DFT results

DFT (r2SCAN) predicts that a Zn atom (bonded to 4 O at 1.92 to 2.11 Å) (the lower in coupling of 2 such) in amorphous oxide of In and Zn in the atomic ratio 1:2 (pristine, quenched model 1) (remark: such values missed their lab check; a learned potential made the glass; the sign means little, as η is near 1) has a ⁶⁷Zn C_Q of -20.7 MHz and an EFG asymmetry parameter η of 0.98. PBEsol on r2SCAN+rVV10 geometries predicts that a shorted parallel-plate capacitor made of (0001)-oriented WZ AlN and (111)-oriented, titanium-terminated TiN electrodes (12 cation layers thick, rock-salt TiN strained to match the film, abrupt interfaces, single domain) (remark: the same calculation in HSE06 missed its lab check; sensitive to spin) has an n-type Schottky barrier with polarisation pointing away from the interface of 1.81 eV, a conduction-band offset from the electrode Fermi level (P toward the interface) of 2.08 eV, a hole Schottky barrier height with polarization pointing away from the interface of 2.42 eV and a hole Schottky barrier height with polarization pointing toward the interface of 2.15 eV.